First-principles data

Task: estimate the r²SCAN+rVV10 result for K3OI(100) [Pm-3m]/Ca4As2O(001) [I4/mmm].
Answer: work of interfacial separation 1.02 J m-2, d_min (film–substrate) 2.20 Å and dipole potential step across the interface -2.85 eV

Task: estimate the r²SCAN+rVV10 result for thorium(100) [Fm-3m]/strontium oxide (100) [Fm-3m], fit 2 (remark: this method failed a lab check: work of separation).
Answer: work of interfacial separation 0.674 J m-2

Q: What does r²SCAN+rVV10 give for yttrium disilicide (10-10) [P6/mmm]/zinc sulfide (110) [F-43m] (remark: this method failed a lab check: work of separation)?
A: The work of interfacial separation is 0.577 J m-2.

Q: What does r²SCAN+rVV10 give for BiCuS2(001) [Pnma]/copper antimony disulfide (001) [Pnma]?
A: The work of interfacial separation is 0.835 J m-2, the d_min (film–substrate) is 2.27 Å and the dipole potential step across the interface is -0.0520 eV.